DFT results

formula & space group & case & functional & remark & result \\
\hline
CH$_3$NCH$_2$/Ni(111) adsorption system & - & - & r²SCAN+rVV10//rev-vdW-DF2 & the same calculation in rev-vdW-DF2 missed its lab check & E$_{ads}$ (negative if bound) -1.51 eV; ΔE$_{form}$ with CH$_4$, NH$_3$ and H$_2$ gases as the energy reference 1.98 eV \\
Pca21-phase HfO$_2$ doped with 12.5% Al and 6.25% Si (cation-site basis) and containing 3.12% compensating O vacancies (O-site basis) & - & stress-free, Hf$_{26}$Al$_4$Si$_2$O$_{62}$ SQS supercell, one configuration & r2SCAN & - & orientationally averaged static dielectric constant, clamped cell 23.7; static dielectric constant along the long a axis at fixed strain 18.4; constant-strain static dielectric constant, b-axis component 25.0; ε$_{cc}$(0) at fixed strain, c being the polar axis 27.7 \\
Pbcn Hf$_{0.5}$Zr$_{0.5}$O$_2$ (100) slab in vacuum (6 cation layers) & - & orientation given for a 4.9 Å × 5.7 Å × 5.2 Å cell, alternating hafnium and zirconium planes, biaxial strain ε = -3%, bare surfaces & r²SCAN+rVV10 & not checked against measurements & energy of the bulk counterpart under the same strain above the strain-free bulk P21/c phase 155.3 meV per cation \\
cadmium(II) telluride & No. 216 & extrinsic stacking fault (ESF) on (111) & HSE06 on r²SCAN geometries & not checked against measurements & planar fault energy 9.2 mJ/m² \\
the gas-phase reaction TiF3 → TiF2 + F & - & - & a collision-limit estimate on ωB97M(2)//PBE0-D3(BJ) & not checked against measurements & common logarithm of an upper bound on the high-pressure-limit rate constant in s⁻¹ at 200 °C -50.9; common logarithm of an upper bound on the high-pressure-limit rate constant in s⁻¹ at 300 °C -39.0; common logarithm of an upper bound on the high-pressure-limit rate constant in s⁻¹ at 400 °C -30.7 \\
OH-terminated α-cristobalite SiO$_2$(101), 4.9 single SiOH/nm² & - & reaction O-WCl4* + AlHMe2 → O-WHCl3* + AlMe2Cl (ligand swap with a co-reactant; following O-H* + WCl5 → O-WCl4* + HCl; the grafted W is bonded to one O and one OH of the surface), 1.63 nm² simulation cell & rev-vdW-DF2//r²SCAN+rVV10 & not checked against measurements & activation energy with respect to the adsorbed reactant 0.19 eV; transition-state energy relative to the separated reactants -1.34 eV; activation energy of the reverse reaction starting from the adsorbed products 0.27 eV; overall reaction barrier, maximum energy rise from any state to a subsequent state, including product desorption 0.98 eV \\
wurtzite GaN with Zn on 8.33% of the cation sites and Ti on 8.33% of the cation sites & - & (0001) film at 0% biaxial strain, one quasi-random Ga40Zn4Ti4N48 cell & PBEsol & not checked against measurements & clamped static relative permittivity perpendicular to the c axis 11.10; c-axis static dielectric constant, strain-clamped 13.12 \\
addition of neutral H$_4$SiO$_4$ to [Sb(OH)$_3$] yielding [Sb(H$_3$SiO$_4$)(OH)$_2$(H$_2$O)] in aqueous medium & - & ligand, in any protonation state: silicate & r²SCAN-D4/SMD//B3LYP-D4 with no outer waters & not checked against measurements, and ωB97M-V/SMD's mean absolute error on binding constants is 8.1 log units & log K at 25 °C -1.4 \\
silicon monovacancy near the interface of Si$_4$O$_5$N$_2$ with the (001) face of silicon & - & Si region, 5.0 Å from interface no. 2, 4 Si in the site's first coordination shell, ε$_F$ at the Si valence band top, atoms exchanged with elemental Si & r2SCAN & one site in one model; the carrier is trapped on other atoms nearby; not checked against measurements & defect formation energy in charge state -2 4.19 eV \\
gallium monoarsenide & - & O–vacancy defect pair (OAs–VGa), charge -1, spin 1/2, about Cs symmetry, nucleus: Ga with 4 As at 2.46 to 2.50 Å, 2.47 Å from the atom with the most spin, mean of 2 alike & DD-PBE0 on HSE06 geometries & - & N↑ − N↓ in the atom's Voronoi cell 0.034 electrons \\
Pd$_3$TlH & No. 221 & r²SCAN geometry & r2SCAN & - & ρ₀λ figure of merit in the constant-mean-free-path approximation 48.7 ×10⁻¹⁶ Ω m² \\
a-InGaZnO$_4$ (cooling rate 270 K/ps) & - & O atom (bonded to 3 In; 2.24 Å from the defect) at an O vacancy holding one H (charge -1; as H on metal; the missing O was bonded to 2 In and 1 Ga; nearest metals Zn at 1.7 Å, In at 2.0 Å, In at 2.5 Å, Zn at 3.0 Å and Ga at 3.5 Å) & r2SCAN & such values missed their lab check; a learned potential made the glass; it may ionize in a larger cell; metals trap two of the electrons, and in HSE06 such forms are almost never as stable as charge +1 & NQCC C_Q for ¹⁷O 5.59 MHz; asymmetry parameter η of the electric field gradient tensor 0.25 \\
exit-channel complex of the gas-phase MoO$_2$F$_2$ + AlH$_3$ → MoH(O)$_2$F + AlH$_2$F ligand exchange & - & spin singlet & ωB97X-D3(BJ) & - & entropy change from the isolated reactants at 298 K and 1 bar -142.2 J/(mol K); length of the additional Mo-Al bond between the two reactants 2.80 angstrom; Mayer bond index of the additional Mo–Al bond joining the two reactants 0.22; length of the additional Mo-H bond between the two reactants 1.75 angstrom; Mayer bond index of the additional Mo–H bond joining the two reactants 0.73; length of the additional O-Al bond between the two reactants 1.76 angstrom \\
gaseous MoBr4 & - & name: molybdenum tetrabromide & binary-encounter-Bethe (BEB) theory on Hartree-Fock orbitals with an ωB97M-V threshold & not checked against measurements; its ionization threshold is unsure; Hartree-Fock's electronic state may differ from DFT's & total electron ionization (EI) cross-section maximum 19.1 Å²; electron impact energy at maximum σ$_{ion}$ 66 eV \\
disilicon dinitride oxide & No. 36 & N monovacancy (VN), spin-1/2 center with charge 0 and roughly C1 symmetry & HSE06 & a lower, rearranged state exists; the state is in doubt & total nitrogen spin population 0.18 electrons; total oxygen spin population 0.09 electrons; total silicon spin population 0.72 electrons \\
reaction Rh(acac)(CO)2* → Rh(CO)2* + acac* on Rh(111) precovered with 5.1 O per nm² & - & 1.57 nm² cell, acac: acetylacetonate & harmonic transition-state theory on r²SCAN+rVV10//rev-vdW-DF2 & the same calculation in rev-vdW-DF2 missed its lab check on clean surfaces' barriers; the barrier may be too high, as the path starts above the reactants' lowest state; the slab's lower magnetic state isn't used; may be too fast, as any rise to the separated fragments isn't counted & lg(k$_{fwd}$/s⁻¹) at 200 °C -1.0; lg(k$_{fwd}$/s⁻¹) at 300 °C 1.6; lg(k$_{fwd}$/s⁻¹) at 400 °C 3.5; log10 of the reactive sticking coefficient at 300 °C, neglecting site blocking by the layer 0.0 \\
tin-doped SiGe (F-43m) with a dopant concentration of 8.7×10²⁰ atoms/cm³ (3.7% of the silicon replaced) & - & ordered alloy phase, periodic dopants in the neutral charge state, undoped r2SCAN lattice vectors, spin-orbit effects omitted & HSE06 on r²SCAN geometries & not checked against measurements & CBM-referenced L-valley energy of the dopant-free host 0.430 eV; shift of the L-point conduction band valley relative to E$_C$ after doping 0.014 eV \\
gas-phase dissociative ionization e⁻ + InH(OMe) → InH + OCH3⁺ (rearranged) + 2 e⁻ & - & - & B2GP-PLYP-D3(BJ)//ωB97X-D3(BJ) & not checked against measurements & E$_{th}$ (thermochemical, 0 K) 9.01 eV \\
D022 tantalum trialuminide & - & (001)-oriented D0_22 single crystal, current in the (001) plane at 90° to [100], completely diffuse boundary scattering at the surfaces & r²SCAN + a Boltzmann size-effect model & not checked against measurements; its bulk resistivity comes from a calculation that missed its lab check & 295 K resistivity of a 5 nm-thick film 57.2 μΩ cm; 295 K resistivity of a 10 nm-thick film 41.5 μΩ cm; 295 K resistivity of a 20 nm-thick film 32.8 μΩ cm \\
(La, F) co-doped rutile TiO$_2$ with 1 La replacing Ti and 1 F replacing O in 16 formula units & - & most stable configuration found, cell and ions fully relaxed, Cm symmetry, ideal rutile axes (a ≤ b) & PBEsol & not checked against measurements; the rutile cell is partly reconstructed; the rutile cell can't hold a distortion that may lower it; the cell is polar, so this may be a frozen ferroelectric's response; undoped rutile TiO2 comes out much too soft; includes local shifts around the defects & ionic polarization calculated from formal charges 11.7 μC/cm2 \\
an extra Ni atom in organosilicate glass (SiCOH) with two methyl groups to three Si & - & mean over cells' lowest sites & PBEsol on r²SCAN geometries & not checked against measurements; the glass is a bond-switching model; an electronic state is unsure & (0/1-) defect level above the top of the valence band 5.32 eV \\
the reaction C2H5* → CH3CH* + H* on N/Ti-terminated TiN(100) & - & - & harmonic transition-state theory on RPBE//rev-vdW-DF2 & - & lg(k$_{fwd}$/s⁻¹) at 200 °C -10.3; lg(k$_{fwd}$/s⁻¹) at 300 °C -6.4; lg(k$_{fwd}$/s⁻¹) at 400 °C -3.6; log10 of the reverse rate coefficient in s⁻¹ per surface site at 300 °C, for unit coverages of the reacting species 8.1 \\
monoclinic (P21/c) ZrO2 with Dy on 12.5% of the cation sites and compensating vacancies on 3.12% of the O sites & - & stress-free, one quasi-random Zr28Dy4O62 cell & HSE06 on r²SCAN+rVV10 geometries & not checked against measurements; 4f levels left out & theoretical bandgap (counting any defect levels) 5.07 eV \\
wurtzite AlN & P63mc & Y on Al's site next to a vacancy of Al, net spin 2 μB at charge -1 and 1 μB at charge -2, in a metastable form at charge -1 & HISS & such values missed their lab check & vertical luminescence energy for conduction-band electron capture, initial defect charge -1 3.02 eV; optical ionization energy (vertical) for electron detrapping from charge -2 4.82 eV; vertical emission energy for recombination of a valence band hole with the defect in charge state -2 1.80 eV; vertical valence-band-to-defect transition energy, initial charge -1 3.59 eV \\